low-density a-InGaZnO<sub>4</sub> (5.53 g/cm³) with interstitial H, site average by HSE06 (relaxed in HSE06) (remark: a learned potential made the glass; not checked against measurements; the RPA puts such levels lower in energy) → (+1/-1) transition level below the conduction band minimum (only hydride configurations counted for charge -1) -0.66 eV